Simulation summary

According to RPBE + transition-state theory with r²SCAN vibrations, an extra Si atom adsorbed on the terminating Si layer of MnP-type PdSi(100) (unreconstructed surface) (remark: the same calculation in r2SCAN missed its lab check on pure metals' adatoms; a lower path may exist; another, rearranged cut of this plane is lower; this ideal face wouldn't be stable in equilibrium) has a log₁₀(D⊥ / cm² s⁻¹) of the defect at 300 °C, perpendicular to [010] of -6.7.
At the PBEsol + transition-state theory with r²SCAN vibrations level, the palladium vacancy on the Pd/Si-terminated (10-10) face of Pd2Si in the Fe2P structure (ideal surface with the energetically preferred termination) (remark: the same calculation in r2SCAN missed its lab check on pure metals' adatoms; the vibrations may not be converged with the k-points; a lower path may exist; the crystal distorts easily, so it may depend on the cell; may be far off, as the crystal is nearly unstable) shows a log₁₀(D⊥ / cm² s⁻¹) of the defect at 300 °C, perpendicular to [001] of -14.1, a log₁₀ δD (surface mass transport, cm³/s, 100 °C, across [001], stoichiometric) of -36.2, a log₁₀ δD (surface mass transport, cm³/s, 300 °C, across [001], stoichiometric) of -27.0 and a log₁₀ δD (surface mass transport, cm³/s, 400 °C, across [001], stoichiometric) of -24.5.